paired La_Hf and V_O at the 180° DW on (100) in o-HfO2 (Pca2_1), reversed tetragonal distortion with in-register polar layers, q = +1, complex at (0, 0, 0) and (-0.25, -0.25, 0.25) of the nonpolar parent cell, 3-coordinated O site, 51 Å² of wall per defect, wall motion via oxygen crossing the cation plane by r2SCAN+rVV10 (remark: not checked against measurements) => barrier for the same area of wall without the defect 0.097 eV